Computed values

With r2SCAN+rVV10, we obtain for the reaction Ge-O + CH3OH → Ge-OCH3 + H-O of one molecule with one Ge-O bond in amorphous-phase GeO₂ (at one 1.77 Å bond picked for a low transition state, with the attacked Ge bonded to 4 O, and the leaving O to 2 Ge at an angle of 124° to the bond, in the product) (remark: a learned potential made the glass) a net atomic charge on the attacked Ge (Bader) of 2.49 e, a Bader charge of the leaving oxygen of -1.25 e, a q_Bader(O of the molecule) of -1.18 e and a q_Bader(transferred H) of 0.66 e.